Within r²SCAN+rVV10, the reaction [C2H2N3]* + Ru(tmm)(CO)3 → [C2H2N3]Ru(tmm)(CO)2* + CO (Ru(tmm)(CO)3 = tricarbonyl(trimethylenemethane)ruthenium) at a full inhibitor layer of 1,2,4-triazole (bound by triazole + OH* → C2H2N3* + H2O; 3.4 per nm²) on non-crystalline SiO2 with 4.1 surface OH groups per square nanometer (cell footprint 1.45 nm²) (remark: not checked against measurements; an unconfirmed saddle; one patch of a glass that a learned potential made; the slab has a lower form) is found to have a transition-state energy referenced to the reactants at infinite separation of 1.26 eV and an E_TS − E_IS, with the adsorbed state as initial state (IS) of 1.86 eV.
Within rev-vdW-DF2//r²SCAN+rVV10, the reaction MoF6 → MoF5* + F* on (2×1) oxygen-covered W(110) surface (½ ML in threefold sites) (cell footprint 1.13 nm²) (remark: r2SCAN+rVV10 missed its lab check on barriers) is found to have a transition-state energy referenced to the reactants at infinite separation of -1.12 eV.
Within rev-vdW-DF2//r²SCAN+rVV10, the reaction MoCl5 → MoCl4* + Cl* at a full inhibitor layer of (dimethylamino)trimethylsilane (bound by SiMe3(NMe2) → SiC4H12N* + CH3*; 0.9 per nm²) on bare amorphous Al2O3 (1.11 nm² cell) (remark: not checked against measurements; an unconfirmed saddle; one patch of a glass that a learned potential made) is found to have a transition-state energy referenced to the reactants at infinite separation of -0.73 eV and an E_TS − E_IS, with the adsorbed state as initial state (IS) of 0.55 eV.
The reaction HfCl4 → HfCl3* + Cl* at a full inhibitor layer of 1,2,4-triazole (bound by triazole → C2H3N3*; 3.8 per nm²) on clean Ru(0001) surface (cell footprint 1.57 nm²) was studied in optB88-vdW//r²SCAN+rVV10 (remark: not checked against measurements; an unconfirmed saddle; the inhibitors move aside, over an unknown barrier), where its transition-state energy referenced to the reactants at infinite separation equals -1.55 eV, its E_TS − E_IS, with the adsorbed state as initial state (IS) equals 0.79 eV and its change in transition-state energy due to the inhibitor (inhibited − uninhibited, most favorable site on each) equals 0.69 eV.
The reaction Mo(CO)6 → MoC6O6(NH2)* (in which the surface's Si-N bond parts, with what it took from the surface in brackets) at a full inhibitor layer of butyltrihydroxysilane (bound by Si(nBu)(OH)3 + NH2* → SiC4H11O3* + NH3; 3.4 per nm²), less one molecule per cell, on amorphous Si3N4 film surface with NH2 and NH site densities of 4.3 and 4.3 nm⁻², respectively (cell footprint 1.16 nm²) was studied in optB88-vdW//r²SCAN+rVV10 (remark: not checked against measurements; its edge-sharing tetrahedra may be unusually reactive; one patch of a glass that a learned potential made; the reference layer relaxed to a lower form; the slab has a lower form), where its transition-state energy referenced to the reactants at infinite separation equals 1.12 eV, its E_TS − E_IS, with the adsorbed state as initial state (IS) equals 2.23 eV, its change in transition-state energy due to the inhibitor (inhibited − uninhibited, most favorable site on each) equals 0.21 eV and its energy of the adsorbed products relative to the separated reactants equals 0.18 eV.
The reaction Mo(PhEt)2 → Mo(PhEt)* + PhEt* (Mo(PhEt)2 = bis(ethylbenzene)molybdenum) at a full inhibitor layer of ethanol (bound by EtOH → C2H5O* + ½ H2; 5.9 per nm²) on clean Mo(110) surface (cell footprint 1.54 nm²) was studied in optB88-vdW//r²SCAN+rVV10 (remark: not checked against measurements; from a constrained structure, not a true saddle; the inhibitors move aside, over an unknown barrier; the top may be a constrained point on the way into the layer), where its transition-state energy referenced to the reactants at infinite separation equals 3.92 eV, its E_TS − E_IS, with the adsorbed state as initial state (IS) equals 4.56 eV and its change in transition-state energy due to the inhibitor (inhibited − uninhibited, most favorable site on each) equals 6.85 eV.
Within r²SCAN+rVV10, the reaction O-H* + MoCl5 → O-MoCl4* + HCl at a full inhibitor layer of 3-hexyne (bound by hexyne + H* → C6H11*; 2.5 per nm²) on non-crystalline HfO2 with 6.7 surface OH groups per square nanometer (cell footprint 1.19 nm²) (remark: not checked against measurements; an unconfirmed saddle; one patch of a glass that a learned potential made) is found to have a transition-state energy referenced to the reactants at infinite separation of -0.25 eV and a change in transition-state energy due to the inhibitor (inhibited − uninhibited, most favorable site on each) of 1.70 eV.
The reaction [C5H7O2]* + Ru(dmbd)(CO)3 → [C5H7O2]Ru(dmbd)(CO)2* + CO (Ru(dmbd)(CO)3 = tricarbonyl(2,3-dimethylbutadiene)ruthenium) at a full inhibitor layer of acetylacetone (enol) (bound by Hacac → C5H7O2* + ½ H2; 3.4 per nm²) on bare TiN(100) surface (cell footprint 1.78 nm²) was studied in optB88-vdW//r²SCAN+rVV10 (remark: not checked against measurements; from a constrained structure, not a true saddle), where its transition-state energy referenced to the reactants at infinite separation equals 4.83 eV.
The reaction HfCl4 → HfCl3* + Cl* at a full inhibitor layer of pyridine (bound by pyridine → C5H4N* + ½ H2; 4.7 per nm²) on clean Cu(111) surface (cell footprint 1.48 nm²) was studied in rev-vdW-DF2//r²SCAN+rVV10 (remark: not checked against measurements; the inhibitors move aside, over an unknown barrier), where its transition-state energy referenced to the reactants at infinite separation equals 0.82 eV, its E_TS − E_IS, with the adsorbed state as initial state (IS) equals 1.16 eV, its change in transition-state energy due to the inhibitor (inhibited − uninhibited, most favorable site on each) equals 1.46 eV and its energy of the adsorbed products relative to the separated reactants equals 0.66 eV.